First-principles data

Formula	System	Method	Remark	Result
amorphous InGaO_x (In/Ga = 1/1)	O atom (bonded to 3 Ga; 3.98 Å from the defect) at interstitial H (charge -1; as H on metal; nearest metals Ga at 1.5 Å, Ga at 1.7 Å, Ga at 2.9 Å, In at 3.0 Å and In at 3.3 Å)	r2SCAN meta-GGA	such values missed their lab check; a learned potential made the glass; usually not the lowest form at this charge	quadrupole coupling C_Q of ¹⁷O 4.57 MHz; field-gradient asymmetry η 0.56
amorphous Ga-Zn oxide (Ga:Zn = 1:5)	O atom (bonded to 1 Ga and 2 Zn; 3.96 Å from the defect) at interstitial H (charge +1; as a hydroxyl; nearest metals Zn at 2.4 Å, Ga at 2.5 Å, Zn at 2.6 Å, Ga at 2.6 Å and Zn at 2.8 Å)	HSE06 on r2SCAN geometries	such values missed their lab check; a learned potential made the glass	quadrupole coupling C_Q of ¹⁷O 5.11 MHz
amorphous In-Ga-Zn oxide (In:Ga:Zn = 1:4:1)	O atom (bonded to 2 Ga and 1 Zn at 1.81 to 1.96 Å), defect-free, quenched sample 5	r2SCAN meta-GGA	such values missed their lab check; a learned potential made the glass	quadrupole coupling C_Q of ¹⁷O 6.15 MHz; field-gradient asymmetry η 0.42
amorphous InZnO_x (In/Zn = 1/5)	O atom (bonded to 1 In and 2 Zn; 2.75 Å from the defect) at an O vacancy holding one H (charge +1; as H on metal; the missing O was bonded to 2 In and 2 Zn; nearest metals Zn at 2.0 Å, In at 2.2 Å, Zn at 2.3 Å, In at 2.4 Å and In at 2.8 Å)	LAK on r2SCAN geometries	such values missed their lab check; a learned potential made the glass	quadrupole coupling C_Q of ¹⁷O 3.58 MHz
Ga2O3 with an amorphous structure	O atom (bonded to 3 Ga; 2.57 Å from the defect) at an O vacancy holding one H (charge +1; as H on metal; the missing O was bonded to 3 Ga; nearest metals Ga at 1.8 Å, Ga at 2.2 Å, Ga at 2.3 Å, Ga at 3.1 Å and Ga at 3.6 Å)	LAK on r2SCAN geometries	such values missed their lab check; a learned potential made the glass	quadrupole coupling C_Q of ¹⁷O 5.22 MHz
amorphous InZnO_x (In/Zn = 1/2)	O atom (bonded to 2 In and 2 Zn at 1.89 to 2.13 Å), defect-free, quenched sample 7	r2SCAN meta-GGA	such values missed their lab check; a learned potential made the glass	quadrupole coupling C_Q of ¹⁷O 2.38 MHz; field-gradient asymmetry η 0.29
amorphous InGaO_x (In/Ga = 1/5)	O atom (bonded to 3 Ga; 3.91 Å from the defect) at an O vacancy (charge 0; the missing O was bonded to 3 Ga; nearest metals Ga at 1.5 Å, Ga at 1.8 Å, Ga at 2.4 Å, Ga at 2.9 Å and In at 3.6 Å)	r2SCAN meta-GGA	such values missed their lab check; a learned potential made the glass	quadrupole coupling C_Q of ¹⁷O 4.07 MHz; field-gradient asymmetry η 0.73
amorphous phase of In-Ga-Zn-O with 2:3:1 cation stoichiometry	O atom (bonded to 1 In and 2 Ga; to 2 In and 2 Ga without the defect; 2.67 Å from the defect) at interstitial H (charge +1; as a hydroxyl; nearest metals Ga at 2.5 Å, In at 2.6 Å, Zn at 2.7 Å, In at 2.8 Å and Ga at 2.8 Å)	r2SCAN meta-GGA	such values missed their lab check; a learned potential made the glass	quadrupole coupling C_Q of ¹⁷O 5.06 MHz; field-gradient asymmetry η 0.38
amorphous Ga-Zn oxide (Ga:Zn = 2:1)	O atom (bonded to 2 Ga and 1 Zn; 3.63 Å from the defect) at interstitial H (charge -1; as a hydroxyl; nearest metals Ga at 2.3 Å, Zn at 2.5 Å, Ga at 2.7 Å, Zn at 2.8 Å and Ga at 2.9 Å)	HSE06 on r2SCAN geometries	such values missed their lab check; a learned potential made the glass; metals trap two of the electrons	quadrupole coupling C_Q of ¹⁷O 3.90 MHz
amorphous phase of In-Ga-Zn-O with 3:2:1 cation stoichiometry	O atom (neighbours Ga at 1.83 Å (which has 4 O), In at 2.10 Å (6 O), In at 2.13 Å (6 O); 2.52 Å from the defect) at interstitial H (charge -1; as H on metal; nearest metals Ga at 1.7 Å, Zn at 1.7 Å, Ga at 2.4 Å, In at 2.9 Å and In at 2.9 Å)	r2SCAN meta-GGA	such values missed their lab check; a learned potential made the glass; usually not the lowest form at this charge	quadrupole coupling C_Q of ¹⁷O 4.86 MHz; field-gradient asymmetry η 0.75
amorphous In-Zn oxide (In:Zn = 2:1)	O atom (bonded to 3 In and 1 Zn; 3.68 Å from the defect) at interstitial H (charge -1; as a hydroxyl; nearest metals Zn at 2.5 Å, Zn at 2.6 Å, Zn at 2.6 Å, In at 2.7 Å and In at 2.8 Å)	r2SCAN meta-GGA	such values missed their lab check; a learned potential made the glass; it may ionize in a larger cell; metals trap two of the electrons, and in HSE06 such forms are almost never as stable as charge +1	quadrupole coupling C_Q of ¹⁷O -2.00 MHz; field-gradient asymmetry η 0.63
In2O3 with an amorphous structure	O atom (bonded to 4 In; 3.12 Å from the defect) at interstitial H (charge -1; as a hydroxyl; nearest metals In at 2.5 Å, In at 2.7 Å, In at 2.8 Å, In at 2.9 Å and In at 2.9 Å)	r2SCAN meta-GGA	such values missed their lab check; a learned potential made the glass; it may ionize in a larger cell; metals trap two of the electrons, and in HSE06 such forms are almost never as stable as charge +1; includes a lasting rearrangement of the glass; the sign means little, as η is near 1	quadrupole coupling C_Q of ¹⁷O 1.72 MHz; field-gradient asymmetry η 0.94
amorphous phase of In-Ga-Zn-O with 2:1:3 cation stoichiometry	O atom (bonded to 1 In and 2 Ga; 3.31 Å from the defect) at interstitial H (charge -1; as a hydroxyl; nearest metals Zn at 2.3 Å, Zn at 2.4 Å, Ga at 2.7 Å, Zn at 2.9 Å and Ga at 3.0 Å)	r2SCAN meta-GGA	such values missed their lab check; a learned potential made the glass; it may ionize in a larger cell; metals trap two of the electrons, and in HSE06 such forms are almost never as stable as charge +1	quadrupole coupling C_Q of ¹⁷O 4.85 MHz; field-gradient asymmetry η 0.29
amorphous In-Ga-Zn oxide (In:Ga:Zn = 3:1:1)	O atom (bonded to 3 In and 1 Zn; 3.41 Å from the defect) at interstitial H (charge +1; as a hydroxyl; nearest metals In at 2.5 Å, Ga at 2.6 Å, Zn at 2.6 Å, In at 2.6 Å and In at 2.7 Å)	HSE06 on r2SCAN geometries	such values missed their lab check; a learned potential made the glass	quadrupole coupling C_Q of ¹⁷O 2.80 MHz
amorphous InGaO_x (In/Ga = 1/2)	O atom (bonded to 2 In and 1 Ga; 3.32 Å from the defect) at an O vacancy holding one H (charge +1; as H on metal; the missing O was bonded to 3 Ga; nearest metals Ga at 1.9 Å, Ga at 1.9 Å, Ga at 2.6 Å, In at 3.2 Å and Ga at 3.3 Å)	HSE06 on r2SCAN geometries	such values missed their lab check; a learned potential made the glass	quadrupole coupling C_Q of ¹⁷O 5.14 MHz
low-density amorphous InGaZnO4 (5.24 g/cm³)	O atom (bonded to 1 In, 1 Ga and 1 Zn; 2.97 Å from the defect) at an O vacancy with one H 2.8 Å away (charge -1; as H on metal; the missing O was bonded to 2 Ga and 2 Zn; the metals nearest to the vacant site are Ga at 1.5 Å, Ga at 1.6 Å, Zn at 2.5 Å, Zn at 2.8 Å and Ga at 3.6 Å)	LAK on r2SCAN geometries	such values missed their lab check; a learned potential made the glass; metals trap two of the electrons, and in HSE06 such forms are almost never as stable as charge +1	quadrupole coupling C_Q of ¹⁷O 4.12 MHz